GaAs in F-43m, interstitial Ni at the Ga core of the 30° Shockley partial, Burgers vector 1/6⟨112⟩, line along ⟨110⟩, glide plane (111), core structure: glide set, with its core atoms paired along the line, one defect per 16.0 Å of line by DFT (r2SCAN) -> Ni nearest-neighbour distance at the dislocation core (q = 0) 2.35 Å, Löwdin atomic charge of Ni at the dislocation core (defect charge state 0) 0.52 e, distance of the lowest-energy site from the dislocation core centre, charge state 0 1.4 Å, excess Voronoi volume of its most stable site in the clean dislocation core, for charge state 0 3.6 %
interstitial Ni impurity in hydrogenated silicon nitride dielectric (amorphous SiN:H, [H] = 20 at.%), defect charge +1, energetically preferred site of each cell, arithmetic mean over cells by DFT (r2SCAN) (remark: this method missed its lab check; the glass is a bond-switching model) -> distance from Ni to its nearest neighbor 1.78 Å